First-principles data

Calculations on AcHKP (P4/nmm) with r2SCAN meta-GGA yield an electron effective mass m* of 0.89 m0. Calculations on CdPtRhZn (Pmmm) with r2SCAN meta-GGA yield a density of 12.95 g/cm3, an average nearest-neighbor distance of 2.705 Å, an a-axis lattice constant of 3.274 Å, a lattice parameter b of 4.308 Å, a lattice constant c of 4.326 Å and a mean bond length between the Cd site and its 12 nearest neighbours of 2.824 Å.